Formula, Symmetry, Case, Theory, Remark, Result, observed
SnCdSrH₂, P3m1, -, RPBE, doubtful, elastic constant C44 21.37 GPa; Poisson's ratio (Voigt–Reuss–Hill average) 0.236; polycrystalline longitudinal sound velocity 3.346 km/s; polycrystalline transverse sound velocity 1.967 km/s; Debye temperature Θ_D from the average sound velocity 236.2 K, -
NbTiGe₂Si₂ (100) surface, C2, 6.4 Å film, MACE-MPA-0 (machine-learned potential), -, surface energy γ 1.66 J/m^2, -
Ni₅CuCoPt, I2₁2₁2₁, -, EAM (force field), -, Hill shear modulus 73.22 GPa; Hill-averaged Young's modulus 194.6 GPa; highest phonon frequency at q = 0 for the cell used in the calculation 306.3 1/cm; excess enthalpy over a mechanical mixture of P4/mmm PtCoNi₆ and P4/mmm PtCoCu₆ 3.853 meV atom⁻¹; Poisson's ratio (Voigt–Reuss–Hill average) 0.329; polycrystalline longitudinal sound velocity 5.046 km/s, -
ScGa2Al3N6, C2/m, -, GGA-PBEsol, -, mean separation ⟨d⟩ between scandium and its 6 closest neighbors 2.171 Å; mean separation ⟨d⟩ between gallium and its 6 closest neighbors 2.120 Å, -
GaZn₂Zr, P4/mmm, "neutral zinc antisite on the gallium site (ZnGa), 32-atom cell, from the pure elements", PET-OMAD-S (machine-learned potential), -, E_form 0.65 eV, -
Ti₂CaSrO₆, I4̄2m, -, GGA-PBEsol, -, average volume per atom 11.4 Å3/atom, -
WCrB₂, Amm2, -, WC, -, DOS near E_F (about ±0.2 eV) 0.550 states/eV per atom; Fermi velocity averaged over the Fermi surface 4.294 10⁵ m/s, -
GaInO₃, R32, "germanium at the gallium position (GeGa), 1 in 8", GGA-PBEsol, -, "unit cell dimension a 5.304 Å; c 13.93 Å; ⟨d_NN⟩ (dopant site, 6-fold coordination) 1.961 Å; relative change in mean atomic volume 0.922 %", -
HgGeSe₂ (100) surface, Pmn2₁, 7.8 Å film, GGA-PBE, doubtful: it includes the strain energy of another functional's geometry, surface energy γ 0.19 J/m^2, -
SnSi2O6, C222, -, r2SCAN meta-GGA, -, mass density 3.091 g/cm³; mean nearest-neighbour distance 1.646 Å; unit cell dimension a 5.188 Å; unit cell dimension b 9.555 Å; c 5.870 Å; mean separation ⟨d⟩ between silicon and its 4 closest neighbors 1.611 Å, -
VTiGe₂, Imm2, -, PET-MAD-S 1.6 (machine-learned potential), doubtful: it relaxed to a cell whose proportions differ from the given one's by over 8%, average volume per atom 15.3 Å3/atom, -
Mo₄Se₄TeS₃, -, sheet, GGA-PBE, -, mean nearest-neighbour distance 2.520 Å; thickness d from the bottommost to the topmost atom 3.772 Å; unit cell dimension a 6.532 Å; unit cell dimension b 11.77 Å; mean separation ⟨d⟩ between tellurium and its 3 closest neighbors 2.791 Å; mean separation ⟨d⟩ between sulfur and its 3 closest neighbors 2.500 Å, -
Nb₂LiNaO₆, R3, "neutral lithium-site vacancy (VLi), 40-atom cell, from the pure elements", SevenNet-l3i5 (machine-learned potential), -, E_form 4.51 eV, -
Ag₂Se (100) surface, Cmcm, 9.0 Å film, HSE06@PBE, -, EA 4.60 eV, -
GaB₃N₃As, Cm, "sheet, 2 layers", PBE+D3(BJ), -, energy of cleavage 0.46 J/m^2, -
fcc Ti (110) surface, -, 5.7 Å film, GGA-PBE, -, electron work function 3.38 eV, Ti (P63/mmc): work function 4.33 eV (clean surface in vacuum)
AlZnGaO₄, R3m, "neutral oxygen-site vacancy (VO) (next to 1 Ga and 3 Zn), 28-atom cell, from the pure elements", GGA-PBE, doubtful: it includes the strain energy of another functional's geometry, E_form 3.06 eV, -
ordered Ge₀.₄Si₀.₆, P1̄, "neutral interstitial copper (Cuᵢ), 30-atom cell, Ge-rich", LAK, doubtful: it includes the strain energy of another functional's geometry, E_form 2.26 eV, -
MoTiN (100) surface, I4̄m2, 6.4 Å film, DFT-LDA, doubtful: it includes the strain energy of another functional's geometry, surface energy γ 2.40 J/m^2, -
W₄BO (100) surface, I4̄m2, 4.4 Å film, GGA-PBE, -, surface energy γ 1.85 J/m^2, -
GaIn₂Sb₃ (100) surface, Imm2, 4.5 Å film, AM05, -, EA 3.52 eV, -
MoVN₂ (112̄0) surface, P6̄m2, 8.5 Å film, PET-OMAD-S (machine-learned potential), -, surface energy γ 2.16 J/m^2, -
W₃TiC₂N₂, P3m1, -, r2SCAN meta-GGA, -, DOS near E_F (about ±0.4 eV) 0.302 states/eV per atom, -
perovskite SnCaO₃, -, -, DFT-LDA, -, unit cell dimension a 5.649 Å; unit cell dimension b 7.819 Å; c 5.455 Å; mass density 5.700 g/cm³; mean nearest-neighbour distance 2.101 Å; mean separation ⟨d⟩ between tin and its 6 closest neighbors 2.056 Å, "a = 3.93 Å (perovskite, cubic perovskite cell, on the paper's own axes), density 5.572 g/cm³ (perovskite type, X-ray cell volume)"